At the r²SCAN level, Al substituting for Hf at the (101) twin boundary in monoclinic HfO₂ (solute on the Hf sublattice 1.6 Å from the boundary plane, charge state -1, coverage one atom per 0.82 nm²) (remark: not checked against measurements; no finite-size charge correction) shows an energy change on moving the solute from a substitutional site in bulk HfO₂ to the segregation site of -0.60 eV.